First-principles data

* tetragonal Ir₅Nb₄Ti (P4/mmm, tetragonal): r2SCAN meta-GGA perceptual lightness L* 80, a* -2, CIE b* -4, metric chroma C*ab 4
* rhombohedral TlK₆F₁₂ (R-3, rhombohedral): r2SCAN meta-GGA electron effective mass 16.00 m_e
* hexagonal ScSrSi₄N₇ (P6₃mc, hexagonal): HSE06 hybrid DFT calculated energy gap 4.34 eV
* La8Ge5Se (I-4): r2SCAN meta-GGA plasma energy ħω_p 1.55 eV, rms Fermi velocity ⟨v_F²⟩^(1/2) 1.99 ×10⁵ m/s, ρ0λ product 44.9 ×10⁻¹⁶ Ω m², lowest plasma frequency ωp 1.52 eV, plasma frequency along the direction where it is highest 1.61 eV, best-axis ρλ 41.8 ×10⁻¹⁶ Ω m²
* triclinic VNiF₆ (P-1, triclinic): r2SCAN+U main component Vzz of the EFG tensor at Ni -1.72 ×10²¹ V/m², asymmetry parameter η of the Ni EFG tensor 0.37, absolute value of the nuclear quadrupole coupling constant of nickel 6.73 MHz, max. NQR freq. (Ni) 3.44 MHz, main component Vzz of the EFG tensor at V 11.0 ×10²¹ V/m², asymmetry parameter η of the V EFG tensor 0.08
* orthorhombic UCuTlS₃ (Cmcm, orthorhombic): HSE06 hybrid DFT calculated energy gap 2.03 eV
* CaCe2S2F4 (I4/mmm): r2SCAN meta-GGA NV (300 K) 1.3e+20 cm⁻³, splitting between the top valence band and the next same-spin band 0.01 eV, energy distance to the opposite-spin VBM 1.70 eV
* RbFe2AuBr8 (P-1): r2SCAN+U+rVV10 n-type DOS effective mass 9.0 m_e, effective density of states for electrons at T = 300 K 6.8e+20 cm⁻³, gap to the next-higher conduction band in the same spin channel 0.00 eV, hole effective mass 9.4 m_e, density of states effective mass of holes 8.7 m_e, NV (300 K) 6.5e+20 cm⁻³